With r2SCAN meta-GGA, we obtain for Si at a Σ = 11 (332)[1-10] symmetric tilt GB in body-centred cubic W (W substitutional site, 0.6 Å off the boundary plane, 1 solute/0.94 nm²) (remark: this method missed its lab check) a dopant or impurity segregation energy, bulk W substitutional site as zero (negative if trapped) of -1.36 eV.

Calculations on the reaction Ru(acac)2(CO)2* → Ru(CH3C(O)CHC(CH2)O)(acac)(CO)2* + H* on Ru(10-15) precovered with 1.2 acac per nm² (1.69 nm² cell, acac: acetylacetonate) with optB88-vdW//rev-vdW-DF2 (remark: the same calculation in rev-vdW-DF2 missed its lab check on clean surfaces' barriers; any barrier to entering the layer is left out) yield an energy of the activated complex relative to the reactant in the gas phase of -2.70 eV.

Calculations on the first transition state in the aqueous cleavage of the Si-O bond of Si(OH)3-OB(OH)3⁻ (a cluster model of borosilicate glass) by HF2⁻ with NH4⁺ (3 further explicit waters, etchant at 1 mol/L, its parts already together, associative path; at this point: Si-F forms) with B3LYP-D4/C-PCM yield a distance between the central Si and the leaving O of 1.617 angstrom, a magnitude of the imaginary frequency ν‡ of 203 cm^-1, an interatomic distance r(Si-F) for the developing bond of 2.256 angstrom and an attack angle relative to the bond to the leaving group of 84 °.

With finite-field PBEsol, we obtain for those unreacted O-H bonds that were held in place (7 per cell) around the step O-AlMe(OiPr)* + H2O → O-Al(OH)(OiPr)* + CH4 (earlier: AlMe2(OiPr) monomer binds at O-H and loses Me as CH4) on amorphous InGaZnO4 with 6.9 OH per nm² (1.2 nm² cell) (remark: not checked against measurements; one small patch, and a learned potential made the glass; the product may have lower forms; each bond is taken as a local mode) a post-reaction IR intensity summed over their stretching modes, with the field perpendicular to the surface of 58 km/mol.

With r²SCAN+rVV10//rev-vdW-DF2, we obtain for the reaction Al(CH3CH(CH2)CH3)F* → AlF* + CH3CH(CH2)CH3* on Al-terminated D023-ZrAl3(110) (remark: this method puts whole depositions too far uphill) an energy of reaction with all species adsorbed separately of 0.57 eV.

With r²SCAN+rVV10//rev-vdW-DF2, we obtain for the SiH3 adsorbate on the Si termination of CoSi2(111) with an existing CH3 adlayer (5.4 CH3 nm⁻²) (surface cell area 1.12 nm²) (remark: the same calculation in rev-vdW-DF2 missed its lab check on clean surfaces; the surface itself rearranges) a formation energy relative to SiH4(g) and H2(g) of -0.77 eV and an adsorption energy difference from the bare surface (positive if weaker) of 0.25 eV.

Calculations on H_i near the SiO2/GaN(1-100) interface (in GaN, 1.3 Å from interface 2, +1 charge state attached to 1 N, -1 charge state attached to 3 Ga) with HISS (remark: one site in one model; shallow levels aren't counted; its depth differs with its charge) yield a thermodynamically stable charge state for EF at the GaN valence band maximum of 1 e and a stable charge state for the Fermi level at the GaN conduction band minimum of -1 e.

Calculations on the band of the O-H stretch of weakly hydrogen-bonded OH bonded to Si (the higher in wavenumber of 2 such; 2 modes per cell) at the reacting site after the step O-SiMe3* + AlCl3 → O-AlCl2* + SiMe3Cl (earlier: SiMe3(NMe2) binds at O-H and loses NMe2 as HNMe2) on (101) surface of α-cristobalite SiO2 with 4.9 Q³ silanols/nm² (cell area 1.6 nm²) with r²SCAN+rVV10 (remark: the product may have lower forms) yield an avg. bond length (stretching bonds) of 0.965 angstrom, a Cartesian IFC between the bonded atoms in the bond direction of 48.4 eV/Å² and a hydrogen-to-oxygen distance in the hydrogen bond of 2.49 angstrom.

Calculations on interstitial carbon near the 4H-SiC(11-20)/SiO2 interface (on the amorphous SiO2 side of interface 2 at 0.7 Å, 1 C + 1 O neighbours in the +2 state and 1 O + 2 Si in the -2 state) with TASK (remark: one site in one model; one charge is only metastable; includes a wider rearrangement of the stack; the same calculation in HSE06 missed its lab check) yield an E(0/-1) − EV in terms of the 4H-SiC valence band edge of 3.18 eV.

Calculations on an O atom (bonded to 3 Ga; 3.32 Å from the defect) at an O vacancy holding two H (charge +2; as one H on metal and a hydroxyl; the missing O was bonded to 3 Ga and 1 Zn; nearest metals Ga at 1.8 Å, Ga at 2.0 Å, Ga at 2.4 Å, Zn at 2.7 Å and Ga at 3.5 Å) in amorphous multicomponent oxide with In, Ga and Zn cations in a mole ratio of 1:4:1 with r2SCAN meta-GGA (remark: not checked against measurements; a learned potential made the glass; without the cell's charged background, about 0.2 eV higher per unit of positive charge; with the core hole its sign may differ) yield a ΔEB(O 1s, initial state) with respect to the pristine-film O average of 0.56 eV and an O 1s BE shift (initial state only, same atom, defective minus pristine) of 0.27 eV.

Calculations on the ligand transfer F* + NbCl5 → Cl* + NbFCl4, which hands Cl to a top Zn atom (originally bonded to 5 F) on ZnF2(110) (1.65 nm² surface cell) with rev-vdW-DF2//r²SCAN+rVV10 (remark: not checked against measurements) yield an adsorption energy of the unreacted molecule (negative = exothermic) of -1.35 eV, an energy change from the separated reactants to the products as adsorbed, desorption not included of -1.41 eV and a reaction energy from the separated reactants to the separated products, in the surface's lowest form found of -0.51 eV.

With HSE06+D3(BJ)//r²SCAN+rVV10, we obtain for an isolated Sb adatom on H-terminated 4H-SiC(0001) (one H per topmost Si) (before reaction with the surface) (remark: the same calculation in r2SCAN+rVV10 missed its lab check; rests on an intact structure that is metastable against reacting with the surface) a binding energy relative to the free atom (positive = bound) of 0.27 eV.

With r2SCAN meta-GGA, we obtain for an O atom (bonded to 2 In and 1 Ga; 2.72 Å from the defect) at an O vacancy with one H 2.8 Å away (charge -1; as H on metal; the missing O was bonded to 2 In and 2 Ga; the metals nearest to the vacant site are In at 1.8 Å, Ga at 1.9 Å, In at 2.2 Å, Ga at 2.5 Å and Ga at 3.6 Å) in amorphous In-Ga mixed oxide with a molar In-to-Ga ratio of 2:1 (remark: such values missed their lab check; a learned potential made the glass; metals trap two of the electrons, and in HSE06 such forms are almost never as stable as charge +1; includes a lasting rearrangement of the glass) an electric quadrupole coupling constant C_Q of the O-17 nucleus of 3.71 MHz and a ηQ of 0.50.

With transition-state theory on r²SCAN+rVV10, we obtain for the reaction NH* → N* + H* (decomposition of an adsorbed fragment; the group's H moves to a surface Ge atom that is two bonds from its site) bridging the two atoms of one dimer (Si and Si) on otherwise clean pseudomorphic Si0.5Ge0.5(001)-2×1 on Si (−2.0% in-plane strain) (2.36 nm² surface cell) (remark: this method missed its lab check on barriers; one random arrangement of the alloy) a common logarithm of the reaction rate constant over the barrier (s⁻¹) at T = 400 °C of -0.9, a common logarithm of the reaction rate constant over the barrier (s⁻¹) at T = 600 °C of 2.3, a common logarithm of the reaction rate constant over the barrier (s⁻¹) at T = 800 °C of 4.3 and a common logarithm of the reaction rate constant over the barrier (s⁻¹) at T = 1000 °C of 5.7.

Calculations on an N atom (in C10H30N5Ta; bonded to 2 C and Ta; one of 3 alike) of reacted Ta(NMe2)5 (split into C8H24N4Ta (on Hf and O) and C2H6N (on Hf)) on clean monoclinic HfO2(001) surface (adsorbed at an areal density of 0.95/nm²) with PBEsol ΔSCF on r²SCAN+rVV10 geometries (remark: its lab check passed, but had no case like this; the surface is metastable, as it has a lower form; includes a rearrangement of the slab; other products may be lower) yield a N 1s BE (vs. E_vac of the adsorbate-free surface, one-point calibration to experiment) of 403.57 eV.

Calculations on the band of the Al-O stretch of OH bonded to Al (mixed with the bend of OH bonded to Al; 3 modes per cell) at the reacting site before the step O-H* + Hf(NMe2)4 → O-Hf(NMe2)3* + HNMe2 on OH/H-terminated AlN(10-10) (one OH on each surface Al, one H on each surface N) (cell area 0.9 nm²) with r²SCAN+rVV10 (remark: not checked against measurements) yield an IR band intensity per simulation cell (electric field along the surface normal) of 200 km/mol.